Simulation summary

crystal  system  functional  Sn–Ge nearest-neighbour bond length for charge 0 [Å]  off-centre displacement of the Sn atom at charge 0 [Å]  Sn–Ge nearest-neighbour bond length for charge -1 [Å]  off-centre displacement of the Sn atom at charge -1 [Å]  Sn–Ge nearest-neighbour bond length for charge -2 [Å]  off-centre displacement of the Sn atom at charge -2 [Å]
alpha-germanium selenide  Sn(Se)  HSE06  2.67  0.08  2.68  0.13  2.66  0.08